* Sn2(BF4)F3 in Pnma: r2SCAN+rVV10 shifted to the HSE06 gap RI (long-wavelength limit) 1.66, ε∞ 2.74, optical constant n at 589 nm 1.69, zero-frequency electronic birefringence Δn(0) 0.016, optical anisotropy Δn (589 nm) 0.019, reciprocal dispersive power 29
* F₉KS₂ in P1̄, No. 2: r2SCAN+rVV10 shifted to the HSE06 gap RI (long-wavelength limit) 1.52, ε∞ 2.31, optical constant n at 589 nm 1.54, zero-frequency electronic birefringence Δn(0) 0.085, optical anisotropy Δn (589 nm) 0.094, reciprocal dispersive power 49
* CuKNa₂O₂ in I4mm, No. 107: r2SCAN shifted to the HSE06 gap RI (long-wavelength limit) 1.74, ε∞ 3.01, optical constant n at 589 nm 1.78, zero-frequency electronic birefringence Δn(0) 0.045, optical anisotropy Δn (589 nm) 0.047, reciprocal dispersive power 21
* Cl₃Cs₂Na in Cmcm, No. 63: r2SCAN+rVV10 shifted to the HSE06 gap RI (long-wavelength limit) 1.60, ε∞ 2.57, optical constant n at 589 nm 1.62, zero-frequency electronic birefringence Δn(0) 0.010, optical anisotropy Δn (589 nm) 0.011, reciprocal dispersive power 48